Calculated properties

Sc-substituted AlN in the rocksalt structure (Sc cation-site fraction 41.7%), zero pressure, one Al28Sc20N48 SQS by HSE06 on r²SCAN+rVV10 geometries (remark: this method missed its lab check) → computed band gap (counting any defect levels) 2.2 eV
vacancy-compensated Gd-doped Pca2₁ ZrO2, Gd on 6.25% of cation sites and vacancies on 1.56% of O sites, (111) film, +1% biaxial strain, Zr30Gd2O63 SQS cell, homogeneous polarization switching with polar and spacer layers interchanged by HSE06 on r²SCAN+rVV10 geometries (remark: 4f levels left out) → computed band gap (at the transition state) 5.4 eV
zinc blende GaN with Sc on 33.3% of the cation sites, stress-free, one quasi-random Ga32Sc16N48 cell by r²SCAN+rVV10 (remark: the same calculation in HSE06 missed its lab check) → computed band gap (counting any defect levels) 3.0 eV
Si-doped tetragonal Hf0.5Zr0.5O2 (P42/nmc) with 12.5% of the cation sites substituted, zero pressure, one Hf14Zr14Si4O64 SQS by HSE (remark: not checked against measurements; the tetragonal cell is distorted, and is tetragonal only on average) → computed band gap (counting any defect levels) 5.6 eV
rutile phase of TiO2, epitaxial (110) film at -2% misfit strain, orthorhombic Imma by DD-PBE0 on r²SCAN+rVV10 geometries (remark: not checked against measurements) → computed band gap 3.1 eV
a bilayer of α-In2Se3-type Ga2S3 (fourfold side down) in AbBcA BaAcB stacking, sites lettered from the bottom, anions in capitals by rev-vdW-DF2 (remark: not checked against measurements) → computed band gap 0.3 eV
polar orthorhombic (Pca21) ZrO2 with Y on 3.12% of the cation sites, Ga on 3.12% of the cation sites and compensating vacancies on 1.56% of the O sites, stress-free, one quasi-random Zr30YGaO63 cell by HSE (remark: not checked against measurements) → computed band gap (counting any defect levels) 5.1 eV
Ruddlesden-Popper Sr4Ti3O10 supercell (2 f.u.) in which Zr replaces 1 of the Ti atoms, C2/m symmetry, under stress-free conditions by HSE06 on r²SCAN+rVV10 geometries (remark: not checked against measurements) → computed band gap 3.5 eV
4-layer WSe2 with AbA CaC AbA BcB stacking, stacking order: bottom → top, anions: uppercase by HSE06 on r²SCAN+rVV10 geometries (remark: not checked against measurements) → computed band gap 1.7 eV
P42/nmc-phase ZrO2 whose cation sites are 3.12% Be and whose O sites are 1.56% vacant, the vacancies compensating the dopant, in-plane lattice fixed to the polar phase's (111) plane at -2% biaxial strain, most stable orientation of this phase, one Zr31BeO63 special quasirandom structure by DFT-LDA (remark: not checked against measurements) → computed band gap (counting any defect levels) 4.0 eV
α-PbO2-type TiO2 supercell of 8 formula units with 1 Ti replaced by Mg and another 2 by Ta, most favorable arrangement found, P1 symmetry, no external stress by HSE06 on r²SCAN+rVV10 geometries (remark: not checked against measurements; the α-PbO2-type cell's phonons weren't tested) → computed band gap 4.4 eV
cubic BaSnO3 [Pm-3m] by DD-PBE0 on r²SCAN+rVV10 geometries → computed band gap 2.9 eV; vs measured: band gap 2.99 eV (cubic perovskite, single crystal, 298 K, indirect, melt-grown, undoped, optical absorption)
centrosymmetric orthorhombic (Pbcn) HfO2 with Al dopants on 6.25% of the metal sites and dopant-compensating vacancies on 1.56% of the O sites, in-plane lattice fixed to the polar phase's (001) plane at -1% biaxial strain, most stable orientation of this phase, one Hf30Al2O63 special quasirandom structure by HSE06 on r²SCAN+rVV10 geometries (remark: not checked against measurements) → computed band gap (counting any defect levels) 5.6 eV
antipolar orthorhombic (Pbca) ZrO2 doped with 6.25 cat.% Ba, charge-compensated by oxygen vacancies on 3.12% of the O sites, zero pressure, one Zr30Ba2O62 SQS by DFT-LDA (remark: not checked against measurements) → computed band gap (counting any defect levels) 3.7 eV
wurtzite-structure AlN with 6.25% cation-site occupancy by hafnium and 2.08% charge-compensating metal-site vacancies, (0001) thin film under -1% biaxial strain, one quasirandom Al44Hf3N48 supercell by HSE06 on r²SCAN+rVV10 geometries (remark: this method missed its lab check) → computed band gap (counting any defect levels) 4.0 eV
wurtzite GaN co-doped with Li (4.17% of cation sites) and Zr (8.33% of cation sites), zero pressure, one Ga42Zr4Li2N48 SQS by GGA-PBEsol (remark: the same calculation in HSE06 missed its lab check) → computed band gap (counting any defect levels) 1.5 eV